Simulation summary

Ti5MoIr4 in P4/mmm / r²SCAN / average Ti Bader charge: 1.46 e / average Mo Bader charge: -0.98 e / average Ir Bader charge: -1.58 e
Pt4Ag in I4/mmm, no. 139 / r²SCAN / average Pt Bader charge: -0.06 e / average Ag Bader charge: 0.24 e
LaCu3Al2 in Cmmm / r²SCAN / average La Bader charge: 1.40 e / average Cu Bader charge: -0.88 e / average Al Bader charge: 0.62 e
Cs2Li4BiSb in Pmm2, no. 25 / r²SCAN+rVV10 / average Cs Bader charge: 0.67 e / average Li Bader charge: 0.85 e / average Bi Bader charge: -2.35 e / average Sb Bader charge: -2.40 e
MgInTiCl6 in Cc, no. 9 / r²SCAN+U+rVV10 / average Mg Bader charge: 1.74 e / average In Bader charge: 0.86 e / average Ti Bader charge: 1.93 e / average Cl Bader charge: -0.75 e
BaLaBiCuO5 in P4mm, no. 99 / r²SCAN+U / average Ba Bader charge: 1.55 e / average La Bader charge: 2.15 e / average Bi Bader charge: 1.81 e / average Cu Bader charge: 1.07 e / average O Bader charge: -1.32 e
Zr6FeCo in Amm2, no. 38 / r²SCAN / average Zr Bader charge: 0.64 e / average Fe Bader charge: -1.86 e / average Co Bader charge: -1.96 e
K3BiHg2O6 in C2/m, no. 12 / r²SCAN / average K Bader charge: 0.84 e / average Bi Bader charge: 2.48 e / average Hg Bader charge: 0.92 e / average O Bader charge: -1.14 e
Sr2CaUAs4 in P2/m, no. 10 / r²SCAN+rVV10 / average Sr Bader charge: 1.42 e / average Ca Bader charge: 1.42 e / average U Bader charge: 1.73 e / average As Bader charge: -1.50 e
Ba2PdAuAl4 in Amm2 / r²SCAN / average Ba Bader charge: 1.19 e / average Pd Bader charge: -2.93 e / average Au Bader charge: -3.09 e / average Al Bader charge: 0.91 e
CaYV2O6 in Pc, no. 7 / r²SCAN+U / average Ca Bader charge: 1.59 e / average Y Bader charge: 2.24 e / average V Bader charge: 2.07 e / average O Bader charge: -1.33 e
ordered Pd3In0.5Ga0.5 in P4/mmm, no. 123 / r²SCAN / average Pd Bader charge: -0.26 e / average In Bader charge: 0.85 e / average Ga Bader charge: 0.69 e
AgInTe2 in P-4m2 / r²SCAN+rVV10 / average Ag Bader charge: 0.13 e / average In Bader charge: 0.84 e / average Te Bader charge: -0.49 e
Ba2RhCu2 in R-3m, no. 166 / r²SCAN+rVV10 / average Ba Bader charge: 0.83 e / average Rh Bader charge: -0.89 e / average Cu Bader charge: -0.29 e
Y2Co2Al in C2/c / r²SCAN / average Y Bader charge: 1.50 e / average Co Bader charge: -1.65 e / average Al Bader charge: 0.30 e
A-site-ordered perovskite HoCu3Fe4O12 in Im-3, no. 204 / r²SCAN+U / average Ho Bader charge: 2.23 e / average Cu Bader charge: 1.27 e / average Fe Bader charge: 1.93 e / average O Bader charge: -1.15 e
Ca4Y3ScTe8 in R-3m / r²SCAN+rVV10 / average Ca Bader charge: 1.41 e / average Y Bader charge: 1.70 e / average Sc Bader charge: 1.54 e / average Te Bader charge: -1.54 e
orthorhombic YFeO3 in Pnma, no. 62 / r²SCAN+U / average Y Bader charge: 2.24 e / average Fe Bader charge: 1.89 e / average O Bader charge: -1.38 e
V6O13 in Cm, no. 8 / r²SCAN+U / average V Bader charge: 2.27 e / average O Bader charge: -1.05 e
La3Ru2Pd2Ge4 in Immm, no. 71 / r²SCAN / average La Bader charge: 1.60 e / average Ru Bader charge: -0.63 e / average Pd Bader charge: -0.93 e / average Ge Bader charge: -0.42 e
Cs5H3I2 in C2/m, no. 12 / r²SCAN+rVV10 / average Cs Bader charge: 0.78 e / average H Bader charge: -0.77 e / average I Bader charge: -0.81 e
Li2BeBr4 in I-42m, no. 121 / r²SCAN+rVV10 / average Li Bader charge: 0.90 e / average Be Bader charge: 1.69 e / average Br Bader charge: -0.87 e
SrNiUSe3 in Cmcm, no. 63 / r²SCAN / average Sr Bader charge: 1.51 e / average Ni Bader charge: 0.12 e / average U Bader charge: 1.84 e / average Se Bader charge: -1.16 e
Ni5CuZn3 in P-62m / r²SCAN / average Ni Bader charge: -0.14 e / average Cu Bader charge: -0.09 e / average Zn Bader charge: 0.27 e